[ωB97M-V//ωB97X-D3(BJ)] gas-phase dissociative ionization e⁻ + ZrF4(SMe2) → ZrF3(SMe2)⁺ + F + 2 e⁻ (remark: not checked against measurements): thermochemical reaction threshold ΔE(0 K) = 12.58 eV
[CCSD(T)//ωB97X-D3(BJ)] gas-phase electron-impact dissociative ionization Mg(OAc) + e⁻ → OAc⁺ (rearranged) + Mg + 2e⁻ (remark: not checked against measurements): thermochemical reaction threshold ΔE(0 K) = 11.36 eV
[PBE0-D3(BJ)//ωB97X-D3(BJ)] gas-phase ion-pair formation e⁻ + Htriaz → triaz⁺ + H⁻ + e⁻, parent molecule: 1,3-diisopropyltriazene, triaz: the neutral radical of the 1,3-diisopropyltriazenido ligand (remark: not checked against measurements): thermochemical reaction threshold ΔE(0 K) = 9.61 eV
[B2GP-PLYP-D3(BJ)//ωB97X-D3(BJ)] gas-phase dissociative electron attachment e⁻ + SiMe2(NCO) → SiMe2 + NCO⁻ (remark: not checked against measurements): thermochemical reaction threshold ΔE(0 K) = 0.66 eV
[B2GP-PLYP-D3(BJ)//ωB97X-D3(BJ)] gas-phase dissociative ionization e⁻ + Rh(iPr-amd)(CO)2 → Rh(CO)2 + iPr-amd⁺ (rearranged) + 2 e⁻, iPr-amd: N,N'-diisopropylacetamidinato (remark: not checked against measurements): thermochemical reaction threshold ΔE(0 K) = 9.71 eV
[PBE0-D3(BJ)//ωB97X-D3(BJ)] gas-phase dissociative electron attachment e⁻ + AgMe → Ag⁻ + CH3 (remark: not checked against measurements): thermochemical reaction threshold ΔE(0 K) = 0.61 eV
[B2GP-PLYP-D3(BJ)//ωB97X-D3(BJ)] dipolar dissociation (DD) channel e⁻ + NH2Br → Br⁻ + [NH2]⁺ + e⁻ (gas phase) (remark: not checked against measurements): thermochemical reaction threshold ΔE(0 K) = 9.88 eV
[r2SCAN-D4//ωB97X-D3(BJ)] the gas-phase dissociative electron attachment e⁻ + GaCl2(AsH3) → GaCl(AsH3) + Cl⁻ (remark: not checked against measurements): thermochemical reaction threshold ΔE(0 K) = -1.06 eV
[B2GP-PLYP-D3(BJ)//ωB97X-D3(BJ)] gas-phase dissociative ionization e⁻ + W(CO)4(NCMe) → W(CO)3(NCMe)⁺ + CO + 2 e⁻, NCMe: acetonitrile (remark: not checked against measurements): thermochemical reaction threshold ΔE(0 K) = 9.03 eV
[ωB97M-V//ωB97X-D3(BJ)] gas-phase dissociative ionization e⁻ + ZnEt(NHtBu) → ZnEt⁺ + NHtBu + 2 e⁻ (remark: not checked against measurements): thermochemical reaction threshold ΔE(0 K) = 10.31 eV
[B2GP-PLYP-D3(BJ)//ωB97X-D3(BJ)] gas-phase dissociative ionization e⁻ + LaCp3 → LaCp2 + Cp⁺ + 2 e⁻ (remark: not checked against measurements): thermochemical reaction threshold ΔE(0 K) = 12.61 eV
[CCSD(T)//ωB97X-D3(BJ)] dipolar dissociation (DD) channel e⁻ + PHCl → H⁻ + [PCl]⁺ + e⁻ (gas phase) (remark: not checked against measurements): thermochemical reaction threshold ΔE(0 K) = 11.48 eV
[r2SCAN-D4//ωB97X-D3(BJ)] gas-phase dissociative ionization e⁻ + ZrCp2Me → ZrCpMe⁺ + Cp + 2 e⁻ (remark: not checked against measurements): thermochemical reaction threshold ΔE(0 K) = 10.24 eV
[CCSD(T)//ωB97X-D3(BJ)] reaction TiFCl3(g) + e⁻ → TiFCl2⁻(g) + Cl(g) (remark: not checked against measurements; some of this molecule's thresholds have a large triples correction): thermochemical reaction threshold ΔE(0 K) = 2.28 eV
[PBE0-D3(BJ)//ωB97X-D3(BJ)] gas-phase dissociative electron attachment e⁻ + SiMe3(NCO) → SiMe2(NCO)⁻ + CH3 (remark: not checked against measurements): thermochemical reaction threshold ΔE(0 K) = 2.45 eV
[CCSD(T)//ωB97X-D3(BJ)] reaction C2H5Cl(g) + e⁻ → C2H5⁻(g) + Cl(g), parent molecule: chloroethane (remark: not checked against measurements): thermochemical reaction threshold ΔE(0 K) = 3.77 eV